DFT results

crystal, space group, method, net magnetic moment μ [μB per atom]
zinc beryllium oxide Zn₂BeO₃, Cc, DFT (PBE), 0.00